r²SCAN+rVV10 predicts that the reaction HfCp(NMe2)3 → Hf(C5H5)(NMe2)2* + NMe2* (HfCp(NMe2)3 = (cyclopentadienyl)tris(dimethylamido)hafnium) at a full inhibitor layer of thiophene (bound by thiophene → C4H3S* + ½ H2; 4.7 per nm²), less one molecule per cell, on bare Cu(111) (1.48 nm² cell) (remark: a surface atom is drawn up, over an unknown barrier; an unconfirmed saddle; the inhibitors move aside, over an unknown barrier) has a q_Bader of the reacting Hf atom at the transition state of 2.27 e and a q_Bader of the reacting N atom at the transition state of -1.17 e. optB88-vdW//r²SCAN+rVV10 gives the reaction MoF6 → MoF5* + F* on aminated monoclinic HfO2(001), with 3.8 bridging NH2 and 3.8 bridging OH per nm² (1.06 nm² cell) (remark: not checked against measurements; other bonds change too; the slab has a lower form) a ΔE, separated reactants → adsorbed products of -1.84 eV. r²SCAN+rVV10 predicts that Mo(CO)6 adsorbed on a full inhibitor layer of butanal (bound by butanal → C4H7O* + ½ H2; 5.6 per nm²), less one molecule per cell, on bare (100) face of TiN (1.78 nm² periodic slab model) has a nearest-neighbor distance from the molecule's O to inhibitor H of 2.50 Å, a z-position of the precursor Mo relative to the top heavy atom of the undisturbed layer of 1.0 Å and a net Bader charge of the adsorbed molecule of -0.03 e. transition-state theory on optB88-vdW//r²SCAN+rVV10 gives MoCl5 adsorbed on a full inhibitor layer of phenol (bound by phenol → C6H5O* + ½ H2; 2.7 per nm²) on bare W(110) (1.48 nm² cell, gas at 10 Pa) (remark: not checked against measurements; with estimated vibrations) a log10 of the equilibrium fractional coverage by the intact molecule at 400 °C, ignoring reactions of -1.1. transition-state theory on rev-vdW-DF2//r²SCAN+rVV10 predicts that bis(ethylcyclopentadienyl)ruthenium adsorbed on a full inhibitor layer of phenylphosphonic acid (bound by PhPO3H2 → PC6H6O3* + ½ H2; 1.9 per nm²), less one molecule per cell, on clean (0001) facet of Ru (1.57 nm² periodic slab model) (remark: not checked against measurements; with estimated vibrations) has a k_B T² d ln k_des/dT for molecular desorption at 250 °C of 1.32 eV, a log10 of the molecular desorption rate constant in s⁻¹ at 150 °C of 2.8, a log10 of the molecular desorption rate constant in s⁻¹ at 250 °C of 5.8 and a log10 of the molecular desorption rate constant in s⁻¹ at 350 °C of 7.8. transition-state theory on r²SCAN+rVV10 predicts that H2 adsorbed on amorphous SiO2 with 4.1 OH per nm², carrying the product of O-H* + Mo(MeCp)(CO)2(NO) → O-Mo(CO)2(NO)* + MeCpH (1.45 nm² periodic slab model) (remark: not checked against measurements; one patch of a glass that a learned potential made; the slab has a lower form) has a k_B T² d ln k_des/dT for molecular desorption at 250 °C of 0.20 eV, a log10 of the prefactor of molecular desorption in s⁻¹ at 250 °C of 14.9, a log10 of the molecular desorption rate constant in s⁻¹ at 150 °C of 12.5 and a log10 of the molecular desorption rate constant in s⁻¹ at 250 °C of 12.9. transition-state theory on ωB97M-V//r²SCAN+rVV10 predicts that tris(acetylacetonato)iridium adsorbed on NH2/NH-terminated amorphous Si3N4 (4.3 NH2/nm², 4.3 NH/nm²) (2.33 nm² periodic slab model) (remark: not checked against measurements; one patch of a glass that a learned potential made; the slab has a lower form) has a k_B T² d ln k_des/dT for molecular desorption at 250 °C of 1.07 eV, a log10 of the molecular desorption rate constant in s⁻¹ at 150 °C of 6.4, a log10 of the molecular desorption rate constant in s⁻¹ at 250 °C of 8.9, a log10 of the molecular desorption rate constant in s⁻¹ at 350 °C of 10.5 and a log10 of the molecular desorption rate constant in s⁻¹ at 450 °C of 11.7.